Within r²SCAN, a Ga atom (bonded to 4 O; 3.87 Å from the defect) at an O vacancy (charge 0; the missing O was bonded to 1 Ga and 2 Zn; nearest metals Ga at 1.5 Å, Zn at 1.7 Å, Zn at 2.8 Å, In at 3.1 Å and Ga at 3.6 Å) in amorphous InGaZnO4 of low density (4.75 g/cm³) (remark: such values missed their lab check; a learned potential made the glass) is found to have a quadrupole coupling C_Q of ⁷¹Ga of -9.2 MHz and a field-gradient asymmetry η of 0.66.